Compound	Symmetry	Case	measured	Method	Remark	Result
Mo2S3Se	-	P substituting for S (site 2 of 3) in a sheet, 16.7% P	-	LDA	doubtful	work function 5.90 eV
In3Ga4AlSe8	No. 156	-	-	PBE+D3(BJ)	-	lattice constant a 3.858 Å; lattice constant c 32.51 Å
α-quartz SiO2 (0001) surface	No. 152	9.1 Å thick film	SiO2 (amorphous): electron affinity 0.9 eV (298 K)	r²SCAN	-	electron affinity 4.40 eV
HfTiZr2O8	No. 1	-	-	SevenNet-l3i5 (machine-learned potential)	-	volume 11.7 Å³/atom